Crystal; Space group; Functional; Result; measured
W3MoTe2Se6; P-6m2; r2SCAN and r2SCAN+rVV10; "electronic part of the relative permittivity (εel) 13.0; ionic dielectric constant 0.42; refraction index 3.61; refractive index anisotropy (Δn) 1.401; sub-bandgap reflectance 0.320; electronic polarizability αe 50.0 Å³ per formula unit"; -
BiCuO3; Pnma; HSE06; "electronic part of the relative permittivity (εel) 6.52; refraction index 2.55; refractive index anisotropy (Δn) 0.361; sub-bandgap reflectance 0.191; electronic polarizability αe 11.2 Å³ per formula unit"; -
FeSnF6; P-1; HSE06; "electronic part of the relative permittivity (εel) 2.19; refraction index 1.48; refractive index anisotropy (Δn) 0.014; sub-bandgap reflectance 0.037; electronic polarizability αe 7.45 Å³ per formula unit"; -
NaGaO2; R-3m; r2SCAN; "electronic part of the relative permittivity (εel) 3.30; ionic dielectric constant 6.82; refraction index 1.82; refractive index anisotropy (Δn) 0.175; sub-bandgap reflectance 0.084; electronic polarizability αe 4.23 Å³ per formula unit"; -
HfZrO4; I41md; HSE06; "electronic part of the relative permittivity (εel) 4.52; refraction index 2.13; refractive index anisotropy (Δn) 0.099; sub-bandgap reflectance 0.130; electronic polarizability αe 8.66 Å³ per formula unit"; -
Al2O3; C2/m; HSE06; "electronic part of the relative permittivity (εel) 2.61; refraction index 1.62; refractive index anisotropy (Δn) 0.039; sub-bandgap reflectance 0.056; electronic polarizability αe 4.59 Å³ per formula unit"; "Al2O3 (R-3c): electronic permittivity = 3.1 (single crystal, 300 K); Al2O3 (sapphire, R-3c): refractive index = 1.769 (at 589.3 nm, 293 K), size of the birefringence = 0.008 (single crystal, at 1053 nm)"
Mg4SnGe; R-3m; r2SCAN; "electronic part of the relative permittivity (εel) 14.4; ionic dielectric constant 7.00; refraction index 3.80; refractive index anisotropy (Δn) 0.017; sub-bandgap reflectance 0.340; electronic polarizability αe 27.6 Å³ per formula unit"; -
OsAl2; I4/mmm; r2SCAN; "electronic part of the relative permittivity (εel) 15.4; ionic dielectric constant 14.7; refraction index 3.92; refractive index anisotropy (Δn) 0.124; sub-bandgap reflectance 0.353; electronic polarizability αe 8.18 Å³ per formula unit"; -
monoclinic Cu2SiS3; -; HSE06; "electronic part of the relative permittivity (εel) 6.69; refraction index 2.59; refractive index anisotropy (Δn) 0.042; sub-bandgap reflectance 0.196; electronic polarizability αe 16.3 Å³ per formula unit"; -
Sr3Ca3As4P2; P-62m; r2SCAN and r2SCAN+rVV10; "electronic part of the relative permittivity (εel) 7.37; ionic dielectric constant 4.25; refraction index 2.71; refractive index anisotropy (Δn) 0.658; sub-bandgap reflectance 0.213; electronic polarizability αe 53.6 Å³ per formula unit"; -
PdZrF6; R-3; r2SCAN and HSE06; "electronic part of the relative permittivity (εel) 2.39; ionic dielectric constant 3.82; refraction index 1.55; refractive index anisotropy (Δn) 0.030; sub-bandgap reflectance 0.046; electronic polarizability αe 9.31 Å³ per formula unit"; -
Sb(SeO3)F; P21/m; HSE06; "electronic part of the relative permittivity (εel) 3.50; refraction index 1.87; refractive index anisotropy (Δn) 0.323; sub-bandgap reflectance 0.092; electronic polarizability αe 10.6 Å³ per formula unit"; -